Relaxed structures from a DFT study of O on N's site at the threading edge (a-type) dislocation in GaN (P63mc)

They can include metastable forms and reference structures, such as a clean host or a free molecule. Learned potentials proposed many of the starting structures, and made any amorphous part.

The defect in the dipole's cell (Ga340N339O, net moment 1 μB), relaxed in r2SCAN:
680
Lattice="27.1075 0 -0.0001 1.6682 27.6389 -0.0003 0 0 10.3674" pbc="T T T"
Ga 19.48 0.174 0.003
Ga 22.833 0.215 0.001
Ga 16.121 0.274 0.003
Ga 26.239 0.383 0.001
Ga 12.713 0.486 0.002
Ga 2.541 0.559 0.001
Ga 5.941 0.699 0.001
Ga 9.311 0.673 0.001
Ga 17.841 2.929 0
Ga 21.152 2.9 -0.001
Ga 14.5 3.055 -0.001
Ga 7.633 3.461 0
Ga 12.332 20.104 0
Ga 9.193 20.175 -0.001
Ga 21.057 22.192 0.039
Ga 17.488 22.577 0
Ga 14.159 22.771 -0.001
Ga 10.88 22.882 -0.001
Ga 19.431 25.099 0.009
Ga 22.84 25.062 0.008
Ga 26.291 25.288 0.002
Ga 15.993 25.354 0.004
Ga 2.583 25.464 0
Ga 12.613 25.539 0.001
Ga 5.947 25.594 -0.001
Ga 9.278 25.624 0
O 21.164 19.294 1.835
N 18.026 8.425 1.947
N 21.157 8.379 1.946
N 24.295 8.429 1.945
N 14.932 8.562 1.946
N 27.401 8.573 1.944
N 3.317 8.799 1.935
N 11.915 8.777 1.938
N 6.134 9.196 1.886
N 9.096 9.175 1.889
N 19.626 11.174 1.937
N 22.692 11.173 1.936
N 16.587 11.307 1.939
N 25.738 11.305 1.937
N 1.624 11.536 1.936
N 13.599 11.53 1.939
N 4.56 11.83 1.921
N 10.668 11.817 1.923
N 7.618 11.942 1.917
N 21.158 13.916 1.924
N 18.145 14.033 1.929
N 24.176 14.021 1.926
N 15.178 14.291 1.938
N 27.147 14.283 1.936
N 3.02 14.524 1.932
N 12.203 14.523 1.934
N 6.072 14.659 1.931
N 9.159 14.658 1.932
N 19.679 16.706 1.909
N 22.64 16.688 1.905
N 16.759 17.046 1.937
N 25.562 17.025 1.933
N 1.455 17.244 1.936
N 13.762 17.256 1.939
N 4.514 17.384 1.938
N 7.614 17.433 1.939
N 10.711 17.39 1.94
N 18.461 19.781 1.931
N 23.856 19.755 1.925
N 26.886 19.95 1.934
N 15.428 19.978 1.94
N 2.883 20.087 1.943
N 12.334 20.108 1.946
N 6.033 20.166 1.946
N 9.193 20.174 1.947
N 16.124 0.247 1.971
N 19.48 0.155 1.971
N 22.832 0.19 1.969
N 26.237 0.346 1.964
N 2.538 0.523 1.965
N 12.718 0.453 1.969
N 9.312 0.65 1.972
N 5.941 0.676 1.971
N 17.841 2.91 1.964
N 21.151 2.881 1.963
N 24.479 2.942 1.962
N 14.501 3.03 1.966
N 0.749 3.086 1.962
N 11.096 3.236 1.97
N 4.168 3.276 1.968
N 7.634 3.449 1.982
N 19.527 5.621 1.957
N 22.784 5.628 1.956
N 16.266 5.694 1.959
N 26.064 5.714 1.957
N 12.965 5.847 1.963
N 2.284 5.878 1.961
N 9.56 6.123 1.974
N 5.702 6.152 1.972
N 21.112 22.252 2.025
N 17.526 22.546 1.972
N 24.763 22.509 1.967
N 28.138 22.702 1.956
N 4.337 22.836 1.955
N 14.168 22.752 1.96
N 7.614 22.896 1.956
N 10.882 22.868 1.957
N 19.436 25.086 1.981
N 22.84 25.054 1.98
N 15.999 25.318 1.97
N 26.288 25.25 1.966
N 2.581 25.431 1.961
N 12.616 25.514 1.965
N 5.945 25.568 1.962
N 9.278 25.602 1.964
Ga 19.49 2.009 2.593
Ga 22.823 2.04 2.592
Ga 16.15 2.1 2.593
Ga 26.197 2.183 2.593
Ga 12.76 2.298 2.596
Ga 2.495 2.362 2.595
Ga 5.926 2.535 2.598
Ga 9.334 2.51 2.599
Ga 21.156 4.724 2.591
Ga 17.88 4.754 2.592
Ga 24.442 4.783 2.59
Ga 0.659 4.92 2.591
Ga 14.58 4.872 2.592
Ga 4.054 5.113 2.595
Ga 11.204 5.077 2.597
Ga 7.643 5.315 2.635
Ga 16.432 7.533 2.593
Ga 19.577 7.461 2.592
Ga 22.741 7.467 2.591
Ga 25.896 7.551 2.591
Ga 1.899 7.7 2.592
Ga 13.333 7.675 2.593
Ga 4.91 7.912 2.591
Ga 10.32 7.89 2.593
Ga 21.159 10.211 2.59
Ga 18.069 10.26 2.591
Ga 24.253 10.263 2.59
Ga 15.022 10.403 2.591
Ga 27.307 10.412 2.589
Ga 3.195 10.639 2.585
Ga 12.032 10.622 2.587
Ga 6.113 10.984 2.585
Ga 9.114 10.97 2.586
Ga 19.622 12.994 2.586
Ga 22.694 12.992 2.585
Ga 16.59 13.14 2.587
Ga 25.734 13.135 2.585
Ga 1.606 13.38 2.585
Ga 13.616 13.377 2.586
Ga 4.579 13.641 2.587
Ga 10.646 13.631 2.588
Ga 7.615 13.741 2.587
Ga 21.156 15.711 2.583
Ga 18.126 15.846 2.58
Ga 24.193 15.831 2.578
Ga 15.19 16.137 2.586
Ga 27.134 16.127 2.584
Ga 3.022 16.351 2.587
Ga 12.199 16.352 2.589
Ga 6.075 16.478 2.588
Ga 9.152 16.478 2.589
Ga 19.677 18.482 2.56
Ga 22.641 18.46 2.557
Ga 16.859 18.895 2.586
Ga 25.457 18.87 2.581
Ga 1.373 19.078 2.586
Ga 13.84 19.092 2.589
Ga 4.478 19.213 2.587
Ga 10.746 19.219 2.589
Ga 7.614 19.261 2.588
Ga 19.16 21.526 2.595
Ga 23.133 21.494 2.587
Ga 15.775 21.788 2.586
Ga 26.523 21.754 2.582
Ga 2.722 21.912 2.585
Ga 12.49 21.936 2.588
Ga 5.99 21.997 2.587
Ga 9.238 22.006 2.588
Ga 21.132 24.141 2.59
Ga 24.618 24.337 2.59
Ga 17.659 24.379 2.593
Ga 28.034 24.529 2.589
Ga 14.261 24.586 2.591
Ga 4.292 24.67 2.589
Ga 7.617 24.733 2.59
Ga 10.926 24.705 2.591
Ga 22.826 26.923 2.592
Ga 19.457 26.954 2.594
Ga 26.236 27.087 2.593
Ga 16.047 27.161 2.595
Ga 2.539 27.264 2.593
Ga 5.934 27.412 2.592
Ga 9.288 27.45 2.593
Ga 12.647 27.36 2.594
Ga 7.609 8.458 2.716
N 21.157 4.741 4.549
N 24.441 4.803 4.548
N 0.653 4.943 4.549
N 16.439 7.529 4.538
N 19.579 7.462 4.539
N 22.739 7.47 4.538
N 25.889 7.55 4.536
N 1.879 7.69 4.53
N 13.351 7.663 4.534
N 4.874 7.886 4.52
N 10.354 7.862 4.523
N 7.606 8.162 4.508
N 18.064 10.249 4.532
N 21.159 10.205 4.532
N 24.257 10.254 4.531
N 15.015 10.384 4.532
N 27.314 10.394 4.53
N 3.204 10.619 4.526
N 12.022 10.6 4.528
N 6.128 10.942 4.502
N 9.099 10.925 4.505
N 19.615 12.982 4.524
N 22.7 12.981 4.523
N 16.574 13.119 4.526
N 25.749 13.116 4.524
N 1.623 13.357 4.527
N 13.599 13.352 4.53
N 4.595 13.617 4.52
N 10.63 13.606 4.522
N 7.615 13.72 4.517
N 21.155 15.702 4.51
N 18.11 15.828 4.513
N 24.209 15.814 4.51
N 15.177 16.111 4.529
N 27.148 16.102 4.526
N 3.034 16.333 4.528
N 12.187 16.332 4.53
N 6.08 16.464 4.528
N 9.147 16.463 4.528
N 19.688 18.478 4.464
N 22.627 18.455 4.458
N 25.457 18.841 4.519
N 16.86 18.865 4.526
N 1.374 19.064 4.533
N 13.84 19.076 4.536
N 4.479 19.206 4.536
N 10.745 19.211 4.537
N 7.614 19.257 4.537
N 26.509 21.762 4.55
N 2.716 21.922 4.547
N 12.496 21.942 4.55
N 5.989 22.007 4.546
N 9.241 22.014 4.547
N 19.49 2.033 4.558
N 16.147 2.127 4.558
N 22.826 2.068 4.556
N 26.198 2.215 4.554
N 12.757 2.328 4.561
N 2.496 2.396 4.558
N 9.33 2.533 4.569
N 5.927 2.559 4.568
N 17.882 4.77 4.55
N 14.585 4.891 4.552
N 4.049 5.139 4.559
N 11.208 5.102 4.561
N 7.639 5.327 4.593
N 19.181 21.528 4.573
N 23.1 21.496 4.565
N 15.787 21.792 4.555
N 21.133 24.183 4.575
N 17.662 24.411 4.562
N 24.613 24.371 4.559
N 14.262 24.609 4.557
N 28.031 24.558 4.553
N 4.293 24.694 4.552
N 10.926 24.724 4.554
N 7.618 24.752 4.553
N 19.453 26.985 4.566
N 22.829 26.955 4.564
N 26.238 27.122 4.557
N 16.044 27.193 4.561
N 2.541 27.298 4.556
N 5.936 27.44 4.558
N 12.643 27.386 4.561
N 9.288 27.473 4.56
Ga 19.48 0.183 5.187
Ga 22.836 0.224 5.186
Ga 16.119 0.28 5.187
Ga 26.239 0.381 5.185
Ga 12.714 0.484 5.186
Ga 2.54 0.557 5.184
Ga 5.941 0.698 5.184
Ga 9.311 0.672 5.185
Ga 17.841 2.931 5.183
Ga 21.153 2.903 5.183
Ga 24.481 2.969 5.182
Ga 0.749 3.117 5.181
Ga 14.499 3.056 5.183
Ga 4.168 3.31 5.181
Ga 11.094 3.268 5.182
Ga 7.633 3.46 5.184
Ga 19.53 5.63 5.18
Ga 22.784 5.639 5.179
Ga 16.271 5.702 5.179
Ga 26.061 5.727 5.177
Ga 2.278 5.891 5.172
Ga 12.971 5.857 5.174
Ga 9.557 6.146 5.171
Ga 5.704 6.181 5.169
Ga 18.027 8.418 5.182
Ga 21.158 8.376 5.181
Ga 24.294 8.424 5.18
Ga 14.935 8.547 5.182
Ga 27.397 8.56 5.18
Ga 3.308 8.777 5.178
Ga 11.922 8.754 5.18
Ga 6.164 9.14 5.157
Ga 9.062 9.118 5.159
Ga 19.621 11.162 5.182
Ga 22.697 11.161 5.181
Ga 16.577 11.288 5.181
Ga 25.748 11.288 5.18
Ga 1.635 11.514 5.177
Ga 13.587 11.505 5.178
Ga 4.58 11.802 5.173
Ga 10.647 11.787 5.175
Ga 7.617 11.917 5.172
Ga 21.158 13.9 5.181
Ga 18.129 14.012 5.181
Ga 24.192 14.001 5.18
Ga 15.16 14.264 5.178
Ga 27.165 14.259 5.176
Ga 3.037 14.502 5.178
Ga 12.185 14.499 5.18
Ga 6.078 14.644 5.178
Ga 9.151 14.642 5.179
Ga 19.66 16.678 5.18
Ga 22.659 16.662 5.178
Ga 16.742 17.019 5.178
Ga 25.578 17.001 5.175
Ga 1.465 17.226 5.18
Ga 13.751 17.235 5.183
Ga 4.52 17.373 5.181
Ga 7.614 17.425 5.181
Ga 10.704 17.377 5.182
Ga 23.866 19.732 5.172
Ga 18.45 19.756 5.182
Ga 26.878 19.939 5.181
Ga 15.436 19.964 5.185
Ga 2.879 20.085 5.181
Ga 12.338 20.103 5.184
Ga 6.032 20.168 5.182
Ga 9.194 20.174 5.183
Ga 21.113 22.329 5.246
Ga 24.745 22.534 5.182
Ga 17.538 22.572 5.189
Ga 28.128 22.723 5.181
Ga 14.176 22.768 5.184
Ga 4.334 22.854 5.181
Ga 7.614 22.91 5.182
Ga 10.885 22.881 5.183
Ga 19.431 25.125 5.197
Ga 22.845 25.095 5.195
Ga 15.999 25.348 5.189
Ga 26.286 25.284 5.187
Ga 2.58 25.461 5.184
Ga 12.616 25.537 5.185
Ga 5.946 25.592 5.183
Ga 9.278 25.622 5.184
Ga 21.165 19.183 5.32
N 26.237 0.346 7.148
N 2.539 0.524 7.149
N 17.841 2.911 7.148
N 21.151 2.883 7.146
N 24.48 2.943 7.146
N 14.5 3.031 7.149
N 0.749 3.086 7.146
N 19.528 5.622 7.14
N 22.784 5.629 7.14
N 16.266 5.695 7.143
N 26.064 5.715 7.141
N 12.964 5.848 7.147
N 2.284 5.878 7.145
N 18.026 8.426 7.131
N 21.158 8.381 7.13
N 24.294 8.431 7.129
N 14.932 8.562 7.13
N 27.4 8.573 7.127
N 3.317 8.798 7.118
N 11.914 8.777 7.122
N 6.134 9.196 7.069
N 9.095 9.175 7.073
N 19.626 11.178 7.121
N 22.692 11.176 7.12
N 16.587 11.309 7.123
N 25.737 11.306 7.121
N 1.624 11.535 7.119
N 13.598 11.529 7.122
N 4.56 11.829 7.104
N 10.668 11.816 7.107
N 7.618 11.942 7.1
N 21.158 13.926 7.109
N 18.144 14.038 7.115
N 24.177 14.025 7.112
N 15.176 14.288 7.121
N 27.15 14.28 7.118
N 3.021 14.523 7.116
N 12.202 14.522 7.118
N 6.072 14.659 7.114
N 9.159 14.658 7.115
N 19.672 16.726 7.098
N 22.648 16.706 7.094
N 16.75 17.04 7.119
N 25.572 17.017 7.114
N 1.459 17.242 7.12
N 13.758 17.254 7.123
N 4.516 17.384 7.122
N 7.614 17.433 7.123
N 10.709 17.389 7.124
N 21.168 19.462 7.104
N 23.912 19.742 7.095
N 18.411 19.775 7.107
N 26.903 19.948 7.119
N 15.414 19.976 7.124
N 2.889 20.087 7.125
N 12.329 20.108 7.128
N 6.034 20.167 7.129
N 9.191 20.175 7.13
N 17.524 22.549 7.144
N 24.768 22.511 7.136
N 28.14 22.703 7.137
N 4.338 22.837 7.138
N 14.167 22.753 7.142
N 7.614 22.896 7.139
N 10.881 22.868 7.14
N 26.288 25.25 7.15
N 2.581 25.431 7.145
N 12.615 25.514 7.149
N 5.946 25.569 7.146
N 9.278 25.602 7.148
N 19.48 0.158 7.155
N 22.833 0.193 7.153
N 16.123 0.251 7.155
N 12.717 0.453 7.152
N 9.312 0.65 7.155
N 5.941 0.676 7.154
N 11.095 3.237 7.153
N 4.168 3.276 7.151
N 7.634 3.449 7.166
N 9.56 6.123 7.158
N 5.702 6.152 7.156
N 21.114 22.296 7.195
N 19.432 25.097 7.168
N 22.844 25.063 7.168
N 15.999 25.319 7.153
Ga 19.49 2.01 7.778
Ga 22.824 2.042 7.777
Ga 16.149 2.102 7.778
Ga 26.197 2.183 7.777
Ga 12.759 2.299 7.78
Ga 2.495 2.362 7.779
Ga 5.926 2.535 7.782
Ga 9.334 2.51 7.782
Ga 21.156 4.725 7.775
Ga 17.88 4.755 7.775
Ga 24.442 4.784 7.774
Ga 0.659 4.92 7.774
Ga 14.58 4.873 7.776
Ga 4.054 5.113 7.779
Ga 11.204 5.077 7.78
Ga 7.643 5.315 7.819
Ga 16.432 7.534 7.776
Ga 19.577 7.462 7.775
Ga 22.741 7.468 7.775
Ga 25.896 7.552 7.775
Ga 1.899 7.7 7.775
Ga 13.333 7.675 7.777
Ga 4.91 7.912 7.775
Ga 10.32 7.89 7.777
Ga 21.159 10.214 7.774
Ga 18.069 10.262 7.775
Ga 24.252 10.265 7.774
Ga 15.023 10.404 7.775
Ga 27.307 10.412 7.773
Ga 3.196 10.638 7.769
Ga 12.031 10.621 7.771
Ga 6.114 10.984 7.768
Ga 9.114 10.969 7.77
Ga 19.623 13 7.771
Ga 22.693 12.998 7.77
Ga 16.591 13.142 7.772
Ga 25.734 13.137 7.77
Ga 1.607 13.378 7.768
Ga 13.615 13.375 7.77
Ga 4.58 13.64 7.771
Ga 10.646 13.631 7.772
Ga 7.615 13.741 7.771
Ga 21.156 15.731 7.763
Ga 24.192 15.841 7.768
Ga 18.128 15.858 7.77
Ga 15.186 16.133 7.77
Ga 27.14 16.121 7.767
Ga 3.025 16.35 7.771
Ga 12.196 16.351 7.773
Ga 6.076 16.477 7.772
Ga 9.151 16.477 7.773
Ga 19.703 18.532 7.768
Ga 22.618 18.507 7.764
Ga 16.844 18.886 7.771
Ga 25.477 18.858 7.766
Ga 1.384 19.076 7.77
Ga 13.831 19.091 7.773
Ga 4.481 19.212 7.771
Ga 10.743 19.219 7.773
Ga 7.614 19.261 7.772
Ga 19.152 21.506 7.763
Ga 23.16 21.459 7.771
Ga 15.773 21.786 7.765
Ga 26.527 21.752 7.762
Ga 2.724 21.912 7.767
Ga 12.488 21.936 7.77
Ga 5.99 21.997 7.77
Ga 9.238 22.006 7.771
Ga 21.131 24.151 7.795
Ga 24.619 24.334 7.777
Ga 17.658 24.378 7.778
Ga 28.034 24.529 7.773
Ga 14.261 24.586 7.775
Ga 4.293 24.67 7.773
Ga 7.617 24.733 7.774
Ga 10.925 24.706 7.774
Ga 22.827 26.927 7.781
Ga 19.455 26.959 7.781
Ga 26.237 27.087 7.777
Ga 16.047 27.162 7.778
Ga 2.539 27.264 7.776
Ga 5.934 27.412 7.776
Ga 12.646 27.36 7.777
Ga 9.288 27.45 7.777
Ga 7.609 8.457 7.9
N 19.49 2.027 9.743
N 16.148 2.123 9.743
N 22.824 2.063 9.74
N 26.199 2.216 9.738
N 12.756 2.33 9.745
N 2.496 2.397 9.742
N 21.157 4.739 9.733
N 17.883 4.768 9.734
N 24.44 4.802 9.732
N 0.653 4.944 9.733
N 14.586 4.89 9.736
N 4.049 5.14 9.742
N 11.208 5.102 9.745
N 16.44 7.529 9.722
N 19.579 7.462 9.723
N 22.739 7.47 9.722
N 25.888 7.55 9.719
N 1.879 7.691 9.714
N 13.352 7.662 9.717
N 4.874 7.886 9.704
N 10.354 7.863 9.707
N 7.607 8.161 9.692
N 18.065 10.25 9.716
N 21.158 10.206 9.715
N 24.256 10.255 9.715
N 15.016 10.385 9.716
N 27.313 10.395 9.714
N 3.204 10.618 9.709
N 12.022 10.599 9.712
N 6.128 10.942 9.686
N 9.099 10.925 9.689
N 19.617 12.985 9.707
N 22.698 12.984 9.707
N 16.578 13.123 9.711
N 25.746 13.119 9.709
N 1.623 13.355 9.711
N 13.599 13.35 9.714
N 4.595 13.617 9.704
N 10.63 13.606 9.706
N 7.615 13.72 9.7
N 21.155 15.71 9.689
N 18.123 15.841 9.702
N 24.197 15.826 9.699
N 15.176 16.108 9.714
N 27.15 16.097 9.71
N 3.036 16.331 9.712
N 12.186 16.33 9.714
N 6.081 16.463 9.711
N 9.147 16.462 9.712
N 19.697 18.509 9.687
N 22.622 18.484 9.681
N 25.485 18.827 9.707
N 16.839 18.857 9.714
N 1.387 19.061 9.717
N 13.829 19.074 9.721
N 4.483 19.205 9.72
N 10.741 19.21 9.721
N 7.615 19.256 9.721
N 19.034 21.539 9.729
N 23.281 21.484 9.718
N 15.75 21.795 9.736
N 26.553 21.764 9.732
N 2.729 21.922 9.73
N 12.485 21.942 9.733
N 5.992 22.007 9.73
N 9.238 22.014 9.73
N 17.645 24.417 9.748
N 24.628 24.373 9.745
N 14.256 24.613 9.741
N 28.037 24.561 9.737
N 4.295 24.695 9.736
N 10.924 24.725 9.738
N 7.618 24.753 9.736
N 26.241 27.125 9.741
N 16.041 27.197 9.744
N 2.542 27.301 9.739
N 5.937 27.441 9.742
N 12.642 27.389 9.744
N 9.288 27.474 9.743
N 9.33 2.535 9.753
N 5.927 2.56 9.752
N 7.639 5.327 9.777
N 21.125 24.117 9.778
N 22.825 26.937 9.752
N 19.455 26.971 9.752
Ga 6.164 9.14 10.341
Ga 9.062 9.117 10.343
Ga 21.172 19.517 10.31
Ga 23.904 19.729 10.347
Ga 24.48 2.967 10.365
Ga 0.749 3.117 10.365
Ga 4.168 3.311 10.365
Ga 11.094 3.269 10.366
Ga 19.53 5.63 10.364
Ga 22.784 5.638 10.363
Ga 16.271 5.702 10.362
Ga 26.06 5.726 10.36
Ga 2.278 5.891 10.355
Ga 12.971 5.856 10.358
Ga 9.557 6.147 10.354
Ga 5.705 6.181 10.353
Ga 18.027 8.418 10.365
Ga 21.158 8.376 10.364
Ga 24.294 8.424 10.364
Ga 14.936 8.547 10.366
Ga 27.396 8.56 10.363
Ga 3.308 8.777 10.362
Ga 11.922 8.753 10.364
Ga 19.622 11.165 10.364
Ga 22.696 11.164 10.364
Ga 16.578 11.291 10.364
Ga 25.746 11.29 10.363
Ga 1.635 11.513 10.361
Ga 13.588 11.505 10.362
Ga 4.58 11.801 10.357
Ga 10.647 11.787 10.358
Ga 7.617 11.917 10.356
Ga 21.158 13.911 10.36
Ga 18.135 14.022 10.361
Ga 24.186 14.011 10.359
Ga 15.16 14.263 10.362
Ga 27.165 14.256 10.36
Ga 3.037 14.501 10.362
Ga 12.185 14.498 10.363
Ga 6.079 14.643 10.362
Ga 9.151 14.642 10.362
Ga 19.681 16.72 10.353
Ga 22.639 16.702 10.351
Ga 16.743 17.016 10.361
Ga 25.58 16.994 10.358
Ga 1.466 17.223 10.363
Ga 13.751 17.234 10.365
Ga 4.521 17.372 10.365
Ga 7.614 17.424 10.365
Ga 10.704 17.377 10.366
Ga 18.423 19.76 10.354
Ga 26.894 19.939 10.36
Ga 15.422 19.965 10.365
Ga 2.886 20.086 10.365
Ga 6.034 20.168 10.366
Ga 24.798 22.534 10.36
Ga 28.148 22.726 10.364
Ga 4.34 22.855 10.365
Ga 7.615 22.911 10.366
